Calculated properties

Task: estimate the the Bethe-Salpeter equation for an X-ray absorption spectrum (on r²SCAN's bands) result for BaY2ZnO5 (Pnma) (remark: at one of O's 3 sites).
Answer: O K-edge XANES first-peak cross section (BSE) 1.45 Mb

Q: What does Boltzmann equation in r²SCAN give for ordered Mg0.25Zn0.75O (Cm)?
A: The relative coherence contribution to the lattice thermal conductivity at 300 K (BTE, r2SCAN) is 1.00 %, the ratio of largest to smallest principal lattice thermal conductivity at 300 K from the phonon Boltzmann equation at the r²SCAN level is 1.22, the κ_lat along the lowest-conductivity axis (T = 300 K, BTE, r²SCAN) is 26.29 W m⁻¹ K⁻¹, the mean fractional phonon linewidth at T = 300 K from r²SCAN Boltzmann transport calculations is 0.90 % and the isotropic average of the lattice thermal conductivity tensor at 300 K (Boltzmann transport, r2SCAN meta-GGA) is 28.29 W m⁻¹ K⁻¹.